Simulation summary

crystal & symmetry & theory & calculated energy band gap [eV] \\
\hline
CaGeN$_2$ & #166 & HSE06@PBE & 1.82 \\